indium gallium aluminum arsenide (InGaAlAs₃) (#156) was studied in PBEsol, where its V/N equals 24.6 Å3/atom.

Within rev-vdW-DF2, trigonal GeSb₂Te₄ is found to have an a of 4.287 Å, a cell length c of 41.04 Å, a ρ of 6.303 g/cm³, a ⟨dNN⟩ of 3.008 Å and a mean layer spacing of 13.68 Å. As measured, it has a = 4.24, c = 41.125 Å (stable, layered) and a density of 6.467 g/cm³ (stable, layered, calculated from lattice parameters).

Within PBE, a (1 1 1) slab of TeS₃ (#229) (d_slab = 6.4 Å) is found to have a ⟨dNN⟩ of 2.372 Å, a slab thickness between the outermost nuclei of 4.933 Å and a minimum interatomic distance of 2.266 Å.

A (1 1 0) slab of TaNb₃ intermetallic (#225) (d_slab = 11.6 Å) was studied in PBEsol, where its γ_surf equals 2.39 J/m2.

Within MACE-MPA-0 (machine-learned potential), Pd3RuPt2Si3 (Amm2) is found to have an incompressibility of 193 GPa.

A neutral Li vacancy (V_{Li}) (11-fold site) in Li₃Bi intermetallic (#194) (simulation box of 24 atoms) was studied in r2SCAN (remark: doubtful), where its calculated widest DOS gap near the Fermi level EF equals 0.868 eV. As measured, undoped Li3Bi (Fm-3m) has a band gap of 0.7 eV (thermal gap).

Within PBE, Al substituting for Cd (Al_{Cd}) in CaAl2Si2-type BaCd₂As₂ (25% Al-doped) is found to have an a of 4.611 Å, a cell length c of 7.565 Å, an average of the 4 shortest interatomic distances from the doping site of 2.710 Å and a relative change in volume per atom of -1.527 %.

Within PBE, MgSnGeSiN₄ (#1) (remark: doubtful: the cell and its end members may not have kept one structure) is found to have an alloy formation enthalpy from the Pc parent compounds Mg₂GeSiN₄ and Sn₂GeSiN₄ of 127.5 meV/atom.